With r2SCAN+U, we obtain for the double perovskite La$_{2}$MgMnO$_{6}$ (010) surface a specific surface energy of 1.5 J/m2. With r2SCAN+rVV10, we obtain for the BiNiTe (210) surface (space group P2$_{1}$3, no. 198) (NSP calculation) a specific surface energy of 0.7 J/m2. With r2SCAN, we obtain for the YAgIn$_{2}$ (010) surface (space group Cmcm, no. 63) a specific surface energy of 0.8 J/m2. Calculations on the (211) surface of chalcopyrite CuAlS2 (space group I-42d) with r2SCAN+rVV10 yield a specific surface energy of 1.0 J/m2. Calculations on the Ni$_{2}$PdS$_{4}$ (010) surface (space group Imma, no. 74) with r2SCAN+rVV10 yield a specific surface energy of 1.0 J/m2. With r2SCAN+rVV10, we obtain for the (21-31) surface of Tl3AsSe3 (space group R3m) a specific surface energy of 0.4 J/m2. With r2SCAN+rVV10, we obtain for the (101) surface of Au2InTe3 (space group Cc) a specific surface energy of 0.4 J/m2. Calculations on the (10-10) surface of Rh2Cu (space group P-3m1) with r2SCAN yield a specific surface energy of 2.3 J/m2. Calculations on the (011) surface plane of bismuth tetrathiophosphate (BiPS$_{4}$) (space group Ibca, no. 73) with r2SCAN+rVV10 yield a specific surface energy of 0.2 J/m2. Calculations on the Pt$_{4}$Au$_{5}$ (100) surface (space group I4/mmm, no. 139) with r2SCAN yield a specific surface energy of 1.4 J/m2. Calculations on the SrAu$_{2}$Ga$_{2}$ (103) surface (space group P4/nmm, no. 129) with r2SCAN yield a specific surface energy of 0.8 J/m2. Calculations on the CuAu-ordered In$_{0.5}$Ga$_{0.5}$P (210) surface with r2SCAN yield a specific surface energy of 0.9 J/m2.